Q: What does PBEsol on HSE06 geometries give for a nearest-neighbor Ga<sub>Si</sub>–Ti<sub>Si</sub> pair in 4H-carborundum (space group P6<sub>3</sub>mc) (4H polytype, charge 0, spin 1/2, on the hexagonal site of Si and the quasi-cubic site of Si, about Cs symmetry, nucleus: Si with 4 C at 1.88 to 1.90 Å, 1.88 Å from the atom with the most spin, mean of 2 alike) (remark: probably depends on the cell's size; rough, as it's sensitive to the k-mesh; the isotropic part lacks core polarization)?
A: The Fermi-contact hyperfine coupling a for silicon-29 is 7.79 MHz and the ²⁹Si dipolar hyperfine coupling T (A∥ = a<sub>iso</sub> + 2T) is -1.87 MHz.

Q: What does PBEsol on HSE06 geometries give for Al on Si's site next to interstitial Li in α-quartz SiO2 (space group P3221) (charge -1, spin 1/2, about C1 symmetry, nucleus: Si with 4 O at 1.63 to 1.70 Å and 1 Li at 2.62 Å, 2.65 Å from the atom with the most spin) (remark: this charge is never the stable one; the isotropic part lacks core polarization)?
A: The Fermi-contact hyperfine coupling a for silicon-29 is -118 MHz and the ²⁹Si dipolar hyperfine coupling T (A∥ = a<sub>iso</sub> + 2T) is -12.2 MHz.